Simulation summary

amorphous Al2O3 with 7.2 OH per nm², reaction Mo(cht)(CO)3 → Mo(cht)(CO)2* + CO (Mo(cht)(CO)3 = tricarbonyl(cycloheptatriene)molybdenum) at a full inhibitor layer of (dimethylamino)trimethylsilane (bound by SiMe3(NMe2) + H* → SiC3H9* + C2H7N; 2.7 per nm²), less one molecule per cell,, 1.11 nm² cell, gas at 10 Pa by transition-state theory on r²SCAN+rVV10 (remark: not checked against measurements; one patch of a glass that a learned potential made; the slab has a lower form; with estimated vibrations) => Arrhenius desorption energy E_des of the gaseous product, T = 250 °C 0.20 eV, log10 of the frequency factor for desorption of the gaseous product in s⁻¹ at 250 °C 14.4, log10 of the desorption rate constant of the gaseous product in s⁻¹ at 250 °C 12.4